Simulation summary

DFT (PBEsol) run on Hf₈Ti₄Os₃Ru in I4/mmm (remark: doubtful: the cell and its end members may not have kept one structure) finished: mixing enthalpy with respect to P4/mmm Hf₂TiRu and P4/mmm Hf₂TiOs = -0.697 meV/atom